First-principles data

formula & symmetry & system & functional & remark & result \\
\hline
ScAg4 & I4/m & r2SCAN structure & r²SCAN+SOC & - & areal ballistic conductance for transport normal to the (001) plane 0.440 ×10¹⁵ S/m²; areal ballistic conductance for transport normal to the (100) plane 0.429 ×10¹⁵ S/m²; areal ballistic conductance for transport normal to the (110) plane 0.455 ×10¹⁵ S/m²; areal ballistic conductance for transport normal to the (101) plane 0.468 ×10¹⁵ S/m²; areal ballistic conductance for transport normal to the (111) plane 0.481 ×10¹⁵ S/m² \\
NH adlayer on Si-terminated NiSi$_2$(111) & - & periodic surface cell of 1.15 square nanometres & RPBE//rev-vdW-DF2 & not checked against measurements & ΔE$_f$ per adsorbate at 0.9 nm^-2 vs. NH$_3$(g) and H$_2$(g), mean 0.80 eV \\
Be-doped rock-salt MgO (2 Be replacing Mg in 16 formula units) & - & one quasi-random cell, (111) film clamped to the lattice of VN, space group P1, pseudocubic axes a ≤ b ≤ c, single domain at 0 K and fixed strain & DFT-LDA & not checked against measurements; r2SCAN+rVV10 misses the rise in permittivity seen in real (Be,Mg)O films & out-of-plane dielectric constant between fields of ±1 MV/cm 9.61; induced OOP polarization at a bias field of 1 MV/cm 0.76 μC/cm²; volumetric energy storage density (ESD) at 1 MV/cm applied across the film thickness 0.38 J/cm³ \\
diamond cubic Si & Fd-3m & Al on Si's site next to interstitial F, charge 0, atom: Al with 1 F at 1.79 Å and 3 Si at 2.39 Å, part of the defect & r²SCAN ΔSCF & such values missed their lab check, which had only other elements; one k-point can split like atoms by about 0.3 eV & Al 2p core-level shift with respect to Al_Si in the -1 charge state 1.32 eV; initial-state Al 2p binding-energy shift with respect to the Al_Si defect with charge -1 1.08 eV; final-state relaxation contribution to the Al 2p BE shift (reference: Al on the Si sublattice at charge -1) 0.24 eV \\
monoclinic Hf$_{0.5}$Zr$_{0.5}$O$_2$, space group P21/c, doped with beryllium (3.12% of cation sites) and containing 1.56% compensating oxygen vacancies & - & Zr$_{16}$Hf$_{15}$BeO$_{63}$ SQS supercell, one configuration, matched to the polar phase's (001) plane at 0% biaxial strain, own lowest-energy orientation & GGA-PBEsol & not checked against measurements & mean static dielectric constant at fixed strain 19.1; ε$_⊥$ at constant strain (long axis ∥ film normal, twofold axis in the film plane) 16.0; mean optical dielectric constant 5.07; minimum principal value of the static relative permittivity tensor at fixed strain 15.7; intermediate principal static κ at fixed strain 20.7; largest principal low-frequency dielectric constant, clamped (fixed strain) 20.9 \\
Mo((CH3)3CN)N adsorbed on Mo/N-terminated β-Mo2N(001) & - & - & rev-vdW-DF2 & this method missed its lab check; the program warned about an electronic state & energy of formation from Mo(s), CH$_4$(g), NH$_3$(g) and H$_2$(g) 2.27 eV \\
amorphous SiOₓ (x = 1.5) containing one interstitial Ga atom & - & average of the lowest-energy sites of the cells & HSE06 on r²SCAN geometries & not checked against measurements; the glass is a bond-switching model & trap level E$_t$ − E$_v$ (+/0) 2.53 eV \\
V_Zr center (V = vanadium) in free-standing monolayer ZrSe$_2$ (1T polytype) & - & - & HSE06 hybrid DFT & such sites, shapes and spins missed their lab check & net spin magnetic moment (q = -1) 2 Bohr magnetons; nearest-neighbor V–Se distance in charge state -1 2.62 Å; Bader (QTAIM) charge of the V atom, q = -1 1.47 e; net spin magnetic moment (q = -2) 3 Bohr magnetons; nearest-neighbor V–Se distance in charge state -2 2.69 Å; Bader (QTAIM) charge of the V atom, q = -2 1.25 e \\
amorphous Si3N4 with 4.3 NH2 and 4.3 NH per nm² & - & reaction RuCpEt(CO)2 → Ru(C5H5)Et(CO)* + CO (RuCpEt(CO)2 = dicarbonyl(cyclopentadienyl)(ethyl)ruthenium), 1.16 nm² cell & rev-vdW-DF2//r²SCAN+rVV10 & r2SCAN+rVV10 missed its lab check on barriers; an approximate top, which may be no true saddle; its edge-sharing tetrahedra may be unusually reactive; one patch of a glass that a learned potential made; the slab has a lower form & activation barrier from the adsorbed state 2.16 eV; ΔE‡ relative to the separated reactants 1.45 eV \\
non-crystalline In–Ga–Zn oxide with [In]:[Ga]:[Zn] = 2:1:2 & - & Zn atom (neighbours O at 1.94, 1.95 and 1.96 Å; H at 1.69 Å; nearest metal In at 2.90 Å; 1.69 Å from the defect) at an O vacancy holding one H (charge +1; as H on metal; the missing O was bonded to 3 In and 1 Zn; nearest metals Zn at 1.8 Å, In at 2.2 Å, In at 2.4 Å, In at 2.6 Å and In at 3.2 Å) & r2SCAN meta-GGA & such values missed their lab check; a learned potential made the glass; the sign means little, as η is near 1 & zinc-67 quadrupolar coupling C_Q 16.3 MHz; electric field gradient asymmetry parameter 0.92 \\
bixbyite In$_2$O$_3$ & - & silicon substituting for indium complexed with an indium-site vacancy (SiIn–VIn), net charge -2, on 6-fold In (In–O distance 2.18 Å) and 6-fold In (In–O distances 2.13 to 2.23 Å) sites & r2SCAN meta-GGA & - & Bader partial charge q on one indium atom lying 4.5 Å from the defect center 1.93 e; Bader partial charge q on one indium atom lying 5.0 Å from the defect center 1.93 e \\
amorphous InGaZnO4 of low density (5.24 g/cm³) & - & O atom (neighbours Zn at 1.92 Å (which has 4 O), Zn at 2.11 Å (5 O), In at 2.12 Å (6 O), In at 2.16 Å (6 O)), defect-free, quenched sample 2, 1 eV broadening, energy scale calibrated to ZnO's measured peak & r²SCAN with half a core hole & such values missed their lab check; a learned potential made the glass & E$_{onset}$ (O K-edge, σ = 0.25 Mb) 531.73 eV; center of mass of the O K-edge XAS spectrum between 528 and 548 eV 538.97 eV; X-ray absorption peak energy E$_p$ (O K edge, 1st of 2 peaks) 534.6 eV; O K-edge XAS peak position (peak 2 of 2) 539.5 eV \\
OH-containing amorphous SiO$_2$ (OH/Si molar ratio 1/6, cell composition Si$_{36}$O$_{75}$H$_6$) & - & one CO2 molecule, at the minimum-energy site of one simulation cell, centre 2.85 Å from the closest atom of the guest-free glass, closest contact O···H = 1.96 Å & r²SCAN on r²SCAN+rVV10 geometries & not checked against measurements; the glass is a bond-switching model & E(host + dissolved gas) − E(host) − E(free gas) -0.21 eV \\
clean (111) surface of copper & - & HfCl4 adsorbed on a full inhibitor layer of pyrrole (bound by pyrrole → C4H4N* + ½ H2; 4.0 per nm²), less one molecule per cell,, A = 1.48 nm², P = 10 Pa & transition-state theory on optB88-vdW//r²SCAN+rVV10 & not checked against measurements; the inhibitors move aside, over an unknown barrier; with estimated vibrations & log10(θ) at adsorption-desorption equilibrium for the intact molecule, 250 °C, reactions ignored 0.0 \\
non-crystalline SiOCN with 11 atom % H (represented by Si$_{40}$O$_{40}$N$_{18}$C$_{10}$H$_{14}$) & - & reaction Si-N + H2 → Si-H + H-N of one molecule with one Si-N bond, single representative site, d(Si–N) = 1.71 Å, attacked Si coordination: 1 O + 3 N, leaving N coordination: 3 Si, ∠Si–N–Si = 117° and 135° to the breaking bond & transition-state theory on r²SCAN+rVV10 & not checked against measurements; the glass is a bond-switching model; the attacked bond doesn't fully break; a higher saddle may lie on the way; no tunnelling or back reaction & log10 of the pre-exponential factor in s⁻¹ at 900 °C, including the zero-point contribution 12.5 \\
BCl3 adsorbed on amorphous Al2O3 with 7.2 F per nm² & - & coverage 0.90 per nm², intact & rev-vdW-DF2//r²SCAN+rVV10 & not checked against measurements; partly dissociated, with a bond stretched by over 18%; one small patch, and a learned potential made the glass; the surface is metastable, as it has a lower form; at best metastable, as a reacted form is lower in r2SCAN+rVV10; a bond of the surface opens & adsorption energy E$_{ads}$ (negative = exothermic) -1.36 eV \\
isolated system of one neutral zinc atom and one neutral gold atom & - & lowest state identified, atoms colliding head-on, vs. initial relative kinetic energy & scalar-relativistic PBE0 & not checked against measurements & classical turning point at 1 eV 1.932 Å; classical turning point at 3 eV 1.818 Å; classical turning point at 10 eV 1.622 Å; classical turning point at 30 eV 1.401 Å; classical turning point at 100 eV 1.139 Å; classical turning point at 300 eV 0.898 Å \\
trigonal CW$_2$ & P$\bar{3}$1m & copper substituting for carbon (CuC), most favorable crystallographically distinct site & r2SCAN meta-GGA & not checked against measurements & E$_{sol}$(Cu), μ_Cu = E$_{bulk}$(Cu), μ$_C$ = E(diamond) 3.56 eV \\
pristine rhodium (111) substrate & - & O atom (bonded to H and C, and to Rh of the surface; donating an H bond to O) of intact adsorbed acetylacetone (enol), adsorbed at an areal density of 1.01/nm² & RPBE ΔSCF on r²SCAN+rVV10 geometries & not checked against measurements & core-level O 1s binding-energy shift (relative to O bonded to H and C in gaseous Hacac, after adding the adsorbate-free surface's work function) -1.42 eV \\
gas-phase reaction HfCpCl3 + Si(NH2)4 → Hf(NHSi(NH2)3)CpCl2 + HCl & - & second reactant: a molecular model of an amino group; surface modeled: silicon nitride & r²SCAN-D4//ωB97X-D3(BJ) & not checked against measurements; the saddle lies below the separated products; another of the model's groups binds in the highest saddle, which may lie too low & activation enthalpy at 298 K relative to the separated reactants on the singlet surface -7.2 kJ/mol \\
gaseous AlMe(OiPr) & - & name: isopropoxo(methyl)aluminium & r²SCAN-D4//ωB97X-D3(BJ) & not checked against measurements & first vertical ionization energy 7.27 eV; adiabatic ionization energy (AIE) 6.39 eV; electron affinity at the fixed neutral geometry 0.67 eV; adiabatic electron affinity (EA_a) 0.98 eV; negative-ion vertical detachment energy 1.23 eV \\
an isolated pair of neutral K and Ca atoms & - & lowest electronic state found, spin-unrestricted & scalar-relativistic Hartree-Fock & unlike r2SCAN's & difference between the numbers of majority- and minority-spin electrons at 1 Å 5; difference between the numbers of majority- and minority-spin electrons at 1.1 Å 5 \\
clean (110) surface of tungsten & - & reaction MoO2Cl2 → MoOCl2* + O* at a full inhibitor layer of pyridine (bound by pyridine → C5H4N* + ½ H2; 4.7 per nm²), less one molecule per cell,, A = 1.48 nm², P = 10 Pa & transition-state theory on rev-vdW-DF2//r²SCAN+rVV10 & not checked against measurements; from a constrained structure, not a true saddle; its electronic state is in doubt; the inhibitors move aside, over an unknown barrier; the rate leaves out the wait in a deeper state, so may be far too fast; the top may be a constrained point on the way into the layer; with estimated vibrations & Arrhenius activation energy of the surface reaction starting from the adsorbed state at 400 °C 1.28 eV; log10 of the surface reaction rate constant relative to the adsorbed state, k in s⁻¹, T = 400 °C 4.0; log k$_b$ (base 10, backward reaction, s⁻¹) at 400 °C -10.2; lg of the reactive collision probability at the surface at 400 °C 0.0 \\
gas-phase dissociative electron attachment e⁻ + HfCl2(OiPr) → HfCl(OiPr) + Cl⁻ & - & - & B2GP-PLYP-D3(BJ)//ωB97X-D3(BJ) & not checked against measurements; the spin-orbit correction may lower a closed shell slightly too much & thermochemical threshold at 0 K 1.59 eV \\